Relaxed structures from a DFT study of these cases:
- N on O's site with added H near the interface of amorphous Al2O3 on ZnO(11-20)
- N on O's site near the interface of amorphous Al2O3 on ZnO(11-20)

They can include metastable forms and reference structures, such as a clean host or a free molecule. Learned potentials proposed many of the starting structures, and made any amorphous part.

A periodic cell (Al50NO138Zn64, charge +3, net moment 2 μB), relaxed in r2SCAN:
253
Lattice="11.2082 0 0 0 10.4233 0 0 0 24.4161" pbc="T T T"
Zn 7.527 2.638 0.324
O 3.924 7.178 0.515
O 9.612 1.797 0.581
Zn 3.806 5.181 0.609
O 7.554 10.085 0.601
Zn 9.54 10.242 0.599
O 7.594 4.573 0.717
Zn 1.859 2.641 0.796
O 1.852 4.637 0.754
O 9.457 7.307 0.846
Zn 1.97 7.917 0.757
Zn 7.625 7.972 0.818
O 1.99 9.815 0.826
Zn 3.731 0.093 0.925
O 3.772 2.098 0.852
Zn 9.33 5.296 0.963
O 6.705 2.09 2.208
Zn 6.629 5.2 2.248
Zn 4.811 7.805 2.243
Zn 6.701 0.132 2.305
Zn 10.327 2.544 2.267
O 4.736 4.661 2.273
O 6.676 7.183 2.338
O 4.861 9.794 2.325
O 10.359 9.798 2.348
O 1.01 1.974 2.375
Zn 4.857 2.691 2.401
O 10.399 4.535 2.392
O 1.106 7.197 2.424
Zn 10.468 7.84 2.439
Zn 1.012 10.412 2.352
Zn 1.029 5.245 2.465
O 3.883 1.965 3.944
O 9.445 1.964 3.929
Zn 7.593 2.627 3.873
O 7.565 4.604 3.909
Zn 3.863 5.231 3.943
O 3.902 7.206 3.898
O 7.591 9.775 3.888
Zn 3.875 10.405 3.927
Zn 2.005 2.573 3.964
O 2.02 4.552 3.992
Zn 9.447 5.177 4.006
O 9.47 7.157 3.998
Zn 2.034 7.836 4.017
Zn 7.605 7.79 3.962
O 2 9.806 3.98
Zn 9.45 10.413 3.969
O 6.691 1.946 5.529
Zn 10.399 2.561 5.541
O 4.808 4.561 5.542
Zn 6.667 5.198 5.542
Zn 4.814 7.792 5.549
O 4.816 9.77 5.531
Zn 6.683 10.389 5.498
O 1.058 1.941 5.573
Zn 4.82 2.583 5.556
O 10.411 4.538 5.594
Zn 1.069 5.169 5.602
O 1.077 7.147 5.602
O 6.684 7.174 5.603
Zn 10.417 7.775 5.603
O 10.363 9.756 5.602
Zn 1.015 10.391 5.566
Zn 7.643 2.584 7.125
O 7.62 4.551 7.146
Zn 3.753 10.381 7.061
O 3.881 1.93 7.167
O 9.485 1.909 7.18
Zn 2.005 2.558 7.172
O 2.02 4.529 7.206
Zn 9.502 5.148 7.226
Zn 3.882 5.161 7.173
O 3.897 7.134 7.173
O 9.491 7.129 7.224
Zn 2.019 7.741 7.22
Zn 7.628 7.738 7.226
O 1.925 9.719 7.18
O 7.619 9.724 7.164
Zn 9.489 10.361 7.261
Zn 6.429 0.029 8.445
O 4.721 9.705 8.626
O 1.101 1.879 8.801
O 6.712 1.883 8.776
Zn 10.444 2.507 8.775
Zn 4.828 2.553 8.768
O 4.85 4.512 8.78
O 10.44 4.475 8.827
Zn 1.09 5.126 8.831
Zn 6.706 5.162 8.766
Zn 4.828 7.743 8.809
Zn 10.425 7.725 8.834
Zn 1.038 10.324 8.819
O 1.086 7.107 8.853
O 6.736 7.164 8.926
O 10.347 9.713 8.944
Zn 2.11 2.517 10.339
O 7.669 4.433 10.301
Zn 3.896 10.31 10.341
O 9.54 1.804 10.414
O 3.98 1.879 10.414
Zn 7.681 2.461 10.367
O 2.033 4.488 10.436
Zn 3.909 5.064 10.411
O 3.917 7.013 10.384
O 9.55 7.021 10.445
Zn 2.099 7.708 10.409
O 2.04 9.676 10.373
Zn 9.543 5.035 10.49
Zn 7.624 7.611 10.576
Zn 9.642 10.286 10.688
O 5.229 9.391 11.358
N 8.093 9.312 11.521
Zn 10.597 2.384 11.936
O 1.261 1.779 12.006
Zn 6.815 4.954 11.997
Zn 4.878 7.645 12.015
Zn 10.537 7.573 12.045
O 6.786 1.835 12.097
Zn 4.837 2.471 12.09
O 10.59 4.335 12.064
O 4.915 4.46 12.071
Zn 1.312 10.209 12.122
Zn 1.198 5.13 12.159
O 1.279 7.161 12.229
O 6.719 6.896 12.336
O 10.662 9.559 12.3
Zn 6.277 10.412 12.455
O 8.165 9.165 12.945
O 8.116 4.099 13.096
O 9.316 6.478 13.214
O 2.814 9.411 13.202
O 2.515 4.204 13.29
O 9.384 1.486 13.416
O 3.637 1.649 13.436
Al 7.844 2.439 13.443
Al 2.095 2.501 13.441
O 3.809 6.764 13.413
Al 4.052 5.012 13.587
Al 7.88 7.385 13.575
Al 2.361 7.753 13.563
Al 9.763 4.796 13.654
Al 9.746 9.961 13.915
Al 3.767 0.078 14.215
O 5.525 10.162 14.309
O 0.666 2.874 14.371
O 0.26 5.517 14.376
O 0.017 0.294 14.659
O 6.854 2.039 14.83
O 9.96 8.351 14.8
Al 10.468 1.972 14.859
O 4.926 4.2 14.867
O 9.572 3.669 15.077
Al 11.178 7.066 15.133
O 1.409 8.134 15.07
O 7.515 7.383 15.304
Al 6.807 0.333 15.394
Al 1.3 4.318 15.408
O 8.551 10.34 15.415
O 2.681 0.257 15.675
O 2.752 5.54 15.708
Al 1.069 9.835 15.751
Al 6.206 3.273 15.949
O 2.483 3.011 16.032
O 6.896 4.918 16.241
Al 3.805 4.156 16.3
O 4.963 7.78 16.311
Al 8.987 7.818 16.256
Al 6.29 6.577 16.425
O 10.122 1.794 16.597
O 10.313 6.686 16.62
Al 9.924 3.551 16.829
O 4.735 2.678 16.93
O 0.313 4.367 16.922
O 6.328 0.12 17.044
Al 3.22 1.58 16.961
Al 3.432 6.754 16.978
Al 9.446 0.17 17.081
O 11.15 9.75 17.205
O 7.339 2.807 17.345
O 4.578 5.41 17.465
O 8.728 8.851 17.641
O 1.726 6.841 17.728
Al 5.023 9.136 17.677
O 3.949 0.096 17.904
Al 7.436 4.654 17.924
Al 0.166 5.933 17.997
O 7.219 6.659 17.976
Al 7.02 1.323 18.224
O 9.197 4.495 18.175
O 3.891 7.892 18.421
O 2.136 1.599 18.457
O 8.664 0.767 18.609
O 2.797 4.179 18.866
Al 7.615 8.151 18.872
Al 11.132 9.059 18.875
Al 1.321 3.086 19.093
Al 4.512 4.56 19.063
O 10.675 7.342 19.12
O 6.164 9.158 19.143
O 6.273 4.23 19.231
Al 2.369 7.667 19.162
Al 2.834 0.166 19.254
O 10.848 2.433 19.333
O 1.651 9.261 19.324
O 0.407 4.794 19.437
Al 9.979 3.996 19.766
O 6.284 1.53 19.91
Al 9.684 1.296 20.076
O 10.393 9.99 20.184
O 8.649 2.819 20.343
Al 6.967 3.184 20.521
O 2.179 6.669 20.506
O 8.159 7.77 20.496
Al 5.738 10.307 20.459
Al 9.801 6.999 20.648
Al 2.304 4.832 20.677
O 3.933 10.331 20.685
O 4.182 4.768 20.801
O 1.759 3.059 20.866
O 9.479 5.271 20.928
O 6.876 4.435 21.809
O 11.025 7.684 21.775
O 6.651 9.689 21.843
O 1.376 0.195 22.029
O 10.127 1.21 21.968
Al 10.875 9.956 21.959
Al 5.274 5.12 22.119
O 5.45 6.882 22.145
Al 7.095 7.825 22.115
Al 1.645 2.001 22.209
Al 1.59 7.114 22.157
O 1.804 5.289 22.372
Al 3.13 10.138 22.355
Al 8.625 4.994 22.507
O 2.908 8.298 22.561
O 3.292 1.606 22.737
O 8.474 6.832 22.797
O 8.722 3.306 23.094
Al 10.111 2.292 23.367
Al 4.564 7.947 23.412
O 0.655 2.799 23.501
O 4.631 4.198 23.515
O 10.162 9.268 23.457
O 6.123 1.596 23.649
O 10.262 5.288 23.612
Al 10.209 7.414 23.559
O 4.508 9.834 23.58
Al 6.351 10.187 23.609
Al 4.552 2.422 23.679
Al 0.817 5.072 23.772
O 6.381 8.278 23.816
O 0.831 6.986 23.925

A periodic cell (Al50NO138Zn64, charge +1), relaxed in r2SCAN:
253
Lattice="11.2082 0 0 0 10.4233 0 0 0 24.4161" pbc="T T T"
Zn 7.529 2.716 0.247
O 3.94 7.176 0.518
O 9.661 1.749 0.582
Zn 3.819 5.176 0.619
O 7.557 10.07 0.598
Zn 9.549 10.216 0.592
O 7.543 4.621 0.709
O 3.773 2.099 0.848
Zn 1.852 2.632 0.783
O 1.857 4.636 0.757
O 9.463 7.301 0.846
Zn 1.988 7.93 0.773
Zn 7.626 7.954 0.831
O 1.989 9.831 0.801
Zn 3.734 0.093 0.929
Zn 9.296 5.27 0.943
O 6.704 2.103 2.198
Zn 10.323 2.54 2.25
Zn 6.712 0.151 2.293
O 4.714 4.671 2.294
Zn 6.623 5.221 2.254
Zn 4.813 7.822 2.259
O 4.863 9.812 2.335
Zn 1.014 10.42 2.337
O 1.016 1.983 2.378
Zn 4.865 2.706 2.396
O 10.391 4.537 2.379
O 1.112 7.198 2.429
O 6.669 7.219 2.364
Zn 10.467 7.832 2.44
O 10.367 9.788 2.353
Zn 1.019 5.246 2.465
Zn 3.873 0.002 3.932
O 3.881 1.986 3.944
O 9.444 1.98 3.923
Zn 7.589 2.648 3.855
O 7.561 4.619 3.934
O 3.895 7.229 3.914
O 7.593 9.801 3.891
Zn 9.456 0.004 3.961
Zn 2.003 2.591 3.962
O 2.005 4.569 4.004
Zn 9.438 5.187 3.997
Zn 3.851 5.252 3.954
O 9.468 7.167 4.007
Zn 7.603 7.814 3.978
Zn 2.027 7.852 4.024
O 2 9.823 3.98
O 6.684 1.976 5.525
Zn 10.393 2.583 5.534
O 4.811 9.798 5.546
Zn 6.678 10.42 5.489
O 1.053 1.963 5.572
Zn 4.814 2.612 5.555
O 4.795 4.588 5.559
O 10.402 4.559 5.598
Zn 1.058 5.193 5.611
Zn 6.66 5.224 5.552
O 1.073 7.17 5.615
O 6.679 7.202 5.622
Zn 4.811 7.819 5.56
Zn 10.409 7.795 5.61
O 10.364 9.777 5.602
Zn 1.016 10.411 5.564
Zn 7.634 2.624 7.118
Zn 3.758 10.403 7.086
O 9.47 1.934 7.168
O 3.875 1.955 7.166
Zn 1.998 2.583 7.169
O 2.014 4.555 7.216
O 7.608 4.587 7.168
Zn 3.874 5.199 7.186
Zn 9.494 5.171 7.232
O 3.893 7.173 7.189
O 9.485 7.151 7.231
Zn 2.011 7.771 7.234
Zn 7.622 7.764 7.246
O 1.926 9.75 7.184
O 7.609 9.751 7.154
Zn 9.479 10.385 7.255
Zn 6.434 0.07 8.435
O 4.736 9.737 8.665
O 1.077 1.906 8.785
O 6.698 1.923 8.762
Zn 10.413 2.518 8.781
Zn 4.822 2.604 8.761
O 10.426 4.488 8.832
O 4.848 4.56 8.79
Zn 1.071 5.151 8.839
Zn 6.708 5.215 8.797
Zn 4.827 7.769 8.832
Zn 0.986 10.351 8.806
O 1.079 7.128 8.857
Zn 10.413 7.745 8.852
O 10.317 9.729 8.931
O 6.742 7.215 8.957
Zn 2.073 2.558 10.326
O 7.66 4.454 10.316
O 1.976 9.687 10.344
Zn 3.809 10.379 10.317
O 9.511 1.79 10.392
O 3.942 1.941 10.384
Zn 7.669 2.482 10.368
O 2.015 4.523 10.445
Zn 3.899 5.089 10.431
O 3.911 7.036 10.393
Zn 2.088 7.728 10.427
Zn 9.532 5.053 10.505
O 9.548 7.024 10.454
Zn 7.658 7.75 10.596
Zn 9.538 10.225 10.699
N 7.929 9.464 11.543
O 4.862 9.516 11.6
Zn 10.557 2.357 11.918
O 1.236 1.796 11.98
Zn 6.802 4.979 12.012
Zn 4.878 7.685 12.03
O 6.735 1.912 12.067
Zn 4.816 2.476 12.083
O 10.573 4.315 12.072
O 4.895 4.481 12.078
Zn 10.501 7.597 12.064
Zn 1.286 10.22 12.107
Zn 1.172 5.134 12.18
O 1.258 7.155 12.235
O 6.7 6.918 12.342
O 10.669 9.564 12.284
Zn 6.354 10.381 12.257
O 8.258 9.102 13.033
O 8.093 4.103 13.12
O 9.313 6.46 13.23
O 2.5 4.197 13.304
O 2.692 9.427 13.255
O 9.366 1.493 13.407
O 3.618 1.649 13.411
Al 7.813 2.431 13.414
Al 2.078 2.489 13.416
O 3.789 6.768 13.42
Al 4.036 5.017 13.601
Al 7.886 7.405 13.563
Al 2.339 7.749 13.566
Al 9.746 4.782 13.659
Al 9.737 9.913 13.894
Al 3.797 0.058 14.143
O 5.54 10.149 14.281
O 0.672 2.843 14.383
O 0.273 5.494 14.381
O 0.007 0.275 14.646
Al 10.456 1.948 14.845
O 6.869 2.014 14.827
O 10.02 8.331 14.834
O 4.932 4.185 14.861
O 9.585 3.663 15.084
O 1.438 8.091 15.114
Al -0.001 7.034 15.158
O 7.55 7.357 15.312
Al 6.819 0.29 15.354
Al 1.316 4.289 15.399
O 8.575 10.323 15.434
O 2.705 0.248 15.655
O 2.773 5.516 15.7
Al 1.091 9.821 15.715
Al 6.217 3.243 15.938
O 2.492 2.996 16.047
O 6.9 4.889 16.244
Al 3.82 4.131 16.299
O 4.991 7.742 16.308
Al 9.022 7.8 16.252
Al 6.33 6.559 16.417
O 10.141 1.781 16.594
O 10.328 6.647 16.636
Al 9.951 3.536 16.823
Al 3.233 1.547 16.938
O 4.748 2.649 16.918
O 0.338 4.345 16.926
O 6.346 0.084 17.022
Al 3.451 6.729 16.968
Al 9.472 0.151 17.066
O 11.176 9.736 17.196
O 7.345 2.78 17.343
O 4.576 5.378 17.476
O 8.759 8.814 17.649
O 1.746 6.801 17.732
Al 5.046 9.119 17.654
O 3.968 0.073 17.897
Al 7.446 4.615 17.923
Al 0.183 5.904 18.004
O 7.227 6.626 17.985
Al 7.039 1.286 18.207
O 9.21 4.468 18.168
O 3.902 7.88 18.403
O 2.156 1.573 18.454
O 8.683 0.733 18.595
O 2.807 4.149 18.882
Al 7.633 8.123 18.865
Al 11.143 9.035 18.86
Al 1.337 3.056 19.095
Al 4.521 4.532 19.069
O 10.697 7.316 19.125
O 6.18 9.132 19.131
Al 2.852 0.138 19.243
O 6.28 4.198 19.232
Al 2.385 7.642 19.153
O 10.867 2.405 19.328
O 1.666 9.235 19.315
O 0.419 4.766 19.443
Al 9.986 3.966 19.762
O 6.3 1.497 19.896
Al 9.697 1.27 20.067
O 10.409 9.963 20.173
O 8.658 2.787 20.303
Al 5.753 10.28 20.448
Al 6.986 3.152 20.519
O 2.202 6.648 20.502
O 8.174 7.755 20.491
Al 2.313 4.808 20.68
Al 9.812 6.976 20.653
O 3.949 10.308 20.678
O 4.193 4.747 20.806
O 1.769 3.034 20.872
O 9.486 5.247 20.916
O 6.884 4.396 21.808
O 11.046 7.665 21.767
O 6.662 9.67 21.837
O 1.394 0.163 22.019
O 10.151 1.181 21.956
Al 10.888 9.927 21.951
Al 5.293 5.095 22.121
O 5.468 6.857 22.143
Al 7.112 7.801 22.116
Al 1.648 1.969 22.211
Al 1.612 7.106 22.152
O 1.816 5.278 22.371
Al 3.149 10.12 22.353
Al 8.655 4.955 22.513
O 2.941 8.281 22.544
O 3.303 1.584 22.729
O 8.489 6.809 22.778
O 8.785 3.307 23.103
Al 10.116 2.267 23.364
Al 4.586 7.931 23.412
O 10.165 9.239 23.444
O 0.671 2.763 23.501
O 4.63 4.185 23.515
O 6.127 1.587 23.631
O 10.293 5.333 23.607
Al 10.223 7.381 23.562
O 4.525 9.819 23.583
Al 6.366 10.176 23.608
Al 4.556 2.409 23.677
Al 0.835 5.099 23.782
O 6.399 8.26 23.807
O 0.871 7.002 23.919

A periodic cell (Al50NO138Zn64, charge +1, net moment 2 μB), relaxed in r2SCAN:
253
Lattice="11.2082 0 0 0 10.4233 0 0 0 24.4161" pbc="T T T"
Zn 7.519 2.694 0.27
O 3.934 7.172 0.518
O 9.671 1.748 0.593
Zn 3.822 5.172 0.613
O 7.557 10.061 0.601
Zn 9.55 10.212 0.593
O 7.551 4.596 0.748
Zn 1.86 2.631 0.799
O 1.863 4.628 0.757
O 9.463 7.286 0.844
Zn 1.979 7.917 0.767
Zn 7.63 7.942 0.815
O 1.995 9.815 0.837
Zn 3.739 0.085 0.932
O 3.778 2.093 0.852
Zn 9.307 5.256 0.934
O 6.718 2.089 2.204
Zn 4.816 7.819 2.249
Zn 6.725 0.133 2.311
Zn 10.338 2.534 2.262
O 4.723 4.662 2.288
Zn 6.626 5.224 2.275
O 4.87 9.808 2.343
O 1.031 1.976 2.396
Zn 4.877 2.694 2.399
O 10.402 4.531 2.376
O 1.118 7.192 2.437
O 6.676 7.216 2.36
Zn 10.472 7.826 2.431
O 10.372 9.784 2.356
Zn 1.021 10.412 2.367
Zn 1.031 5.239 2.466
O 9.469 1.975 3.939
Zn 7.61 2.635 3.862
O 7.579 4.609 3.927
O 3.906 7.218 3.906
O 7.602 9.805 3.923
O 3.9 1.978 3.952
Zn 2.021 2.582 3.987
O 2.017 4.562 4.007
Zn 3.864 5.241 3.953
Zn 9.456 5.179 3.997
O 9.481 7.162 4.002
Zn 2.04 7.847 4.026
Zn 7.618 7.819 3.97
O 2.022 9.818 3.998
Zn 3.898 10.418 3.956
Zn 9.471 10.421 3.973
O 6.709 1.966 5.517
Zn 4.832 7.805 5.545
O 1.088 1.957 5.608
Zn 4.843 2.6 5.564
Zn 10.425 2.575 5.552
O 4.816 4.58 5.553
O 10.427 4.553 5.591
Zn 1.081 5.186 5.623
Zn 6.685 5.209 5.554
O 1.097 7.167 5.625
O 6.698 7.188 5.602
Zn 10.431 7.787 5.602
O 4.836 9.781 5.562
O 10.413 9.77 5.595
Zn 1.071 10.406 5.605
Zn 6.703 10.412 5.565
Zn 7.661 2.564 7.133
O 7.644 4.54 7.137
O 3.908 1.943 7.169
O 9.523 1.92 7.191
Zn 2.038 2.569 7.22
O 2.033 4.545 7.223
Zn 3.893 5.183 7.183
Zn 9.512 5.158 7.229
O 9.504 7.142 7.218
O 3.909 7.162 7.173
Zn 2.036 7.774 7.242
Zn 7.638 7.774 7.224
O 2.022 9.755 7.211
O 7.625 9.761 7.197
Zn 3.887 10.391 7.162
Zn 9.503 10.366 7.241
O 4.859 9.739 8.745
O 6.74 1.923 8.76
Zn 10.474 2.514 8.805
Zn 4.878 2.563 8.763
O 4.843 4.537 8.787
O 10.457 4.489 8.824
Zn 6.719 5.135 8.758
Zn 10.459 7.73 8.826
Zn 4.867 7.759 8.784
Zn 1.088 10.37 8.833
Zn 6.716 10.376 8.84
O 1.145 1.921 8.862
Zn 1.109 5.126 8.865
O 1.12 7.113 8.866
O 6.729 7.11 8.859
O 10.431 9.715 8.87
O 7.675 4.448 10.307
Zn 3.881 10.366 10.332
O 9.604 1.819 10.441
O 3.989 1.92 10.38
Zn 7.732 2.471 10.365
Zn 3.914 5.119 10.415
O 9.553 7.026 10.415
O 3.949 7.099 10.397
N 7.697 9.648 10.365
O 2.04 9.695 10.392
Zn 2.116 2.531 10.483
O 2.045 4.519 10.477
Zn 9.548 5.037 10.495
Zn 2.083 7.728 10.461
Zn 7.691 7.699 10.488
Zn 9.57 10.255 10.579
O 4.914 9.697 11.861
O 6.807 1.784 12.033
Zn 10.661 2.351 12.017
Zn 4.902 2.474 12.046
O 4.919 4.489 12.05
Zn 6.821 5.051 11.984
Zn 4.877 7.7 12.026
O 1.33 1.764 12.139
O 10.544 4.323 12.07
Zn 10.471 7.58 12.067
Zn 1.214 10.221 12.149
Zn 1.17 5.072 12.219
O 6.726 7.027 12.237
O 1.228 7.134 12.227
O 10.546 9.57 12.196
Zn 6.76 10.188 12.219
O 8.033 4.101 13.102
O 8.117 9.21 13.14
O 9.231 6.475 13.184
O 2.689 9.381 13.195
O 9.324 1.504 13.406
O 3.756 1.587 13.363
Al 7.78 2.424 13.414
O 2.495 4.152 13.358
O 3.77 6.757 13.385
Al 4.165 10.305 13.47
Al 9.678 4.797 13.642
Al 4.031 5 13.559
Al 7.862 7.514 13.572
Al 2.303 7.729 13.576
Al 2.204 2.389 13.757
Al 9.618 9.917 13.9
O 0.58 2.862 14.345
O 0.218 5.527 14.346
O 5.663 10.004 14.29
O 11.125 0.243 14.602
Al 10.408 1.93 14.843
O 6.809 2.004 14.81
O 4.93 4.215 14.839
O 9.938 8.312 14.826
O 9.525 3.686 15.078
O 1.374 8.103 15.083
Al 11.154 7.054 15.153
Al 1.277 4.33 15.309
O 7.509 7.315 15.318
Al 6.818 0.278 15.369
O 8.569 10.374 15.492
O 2.467 0.342 15.707
O 2.526 2.97 15.749
O 2.728 5.535 15.706
Al 1.014 9.843 15.713
Al 6.172 3.223 15.94
Al 3.788 4.147 16.241
O 6.877 4.857 16.247
O 4.962 7.725 16.308
Al 8.966 7.776 16.27
Al 6.287 6.522 16.422
O 10.144 1.801 16.604
O 10.3 6.638 16.637
Al 9.966 3.558 16.79
Al 3.177 1.499 16.854
O 4.662 2.68 16.915
O 0.363 4.348 16.885
O 6.321 0.072 17.032
Al 3.43 6.741 16.971
Al 9.455 0.168 17.084
O 11.106 9.725 17.206
O 7.282 2.744 17.347
O 4.558 5.377 17.448
Al 5.021 9.12 17.627
O 1.726 6.824 17.73
O 8.705 8.796 17.663
O 3.942 0.068 17.864
Al 7.428 4.578 17.911
Al 0.181 5.909 17.987
O 7.2 6.593 17.99
Al 7.014 1.255 18.216
O 9.194 4.432 18.151
O 2.148 1.611 18.418
O 3.885 7.882 18.41
O 8.667 0.732 18.613
O 2.777 4.169 18.86
Al 7.59 8.094 18.868
Al 11.114 9.039 18.866
Al 4.503 4.509 19.028
Al 1.32 3.06 19.095
O 10.684 7.316 19.124
O 6.148 9.118 19.133
Al 2.83 0.16 19.201
O 6.26 4.182 19.224
Al 2.365 7.663 19.152
O 1.64 9.257 19.312
O 10.861 2.392 19.363
O 0.388 4.759 19.414
Al 9.966 3.954 19.748
O 6.279 1.482 19.906
Al 9.676 1.266 20.081
O 10.387 9.957 20.198
O 8.638 2.783 20.317
Al 5.723 10.265 20.443
Al 6.96 3.139 20.509
O 2.178 6.654 20.495
O 8.15 7.734 20.496
Al 9.798 6.965 20.639
Al 2.317 4.816 20.666
O 3.916 10.317 20.661
O 4.185 4.741 20.777
O 1.77 3.044 20.868
O 9.468 5.236 20.908
O 6.868 4.386 21.801
O 11.024 7.627 21.776
O 6.636 9.658 21.836
O 1.375 0.177 22.041
O 10.129 1.187 21.979
Al 10.872 9.943 21.965
Al 5.275 5.089 22.101
O 5.448 6.85 22.145
Al 7.095 7.79 22.113
Al 1.644 1.985 22.21
Al 1.598 7.096 22.15
Al 3.134 10.123 22.339
O 1.825 5.273 22.367
Al 8.632 4.946 22.495
O 2.922 8.282 22.544
O 3.295 1.588 22.732
O 8.461 6.788 22.794
O 8.76 3.307 23.127
Al 10.109 2.279 23.375
Al 4.57 7.929 23.407
O 10.163 9.226 23.448
O 0.665 2.793 23.501
O 4.625 4.18 23.506
O 6.122 1.578 23.643
O 10.29 5.317 23.598
Al 10.219 7.361 23.553
O 4.509 9.818 23.579
Al 6.356 10.167 23.608
Al 4.552 2.404 23.676
Al 0.835 5.066 23.77
O 6.383 8.256 23.811
O 0.867 6.982 23.923
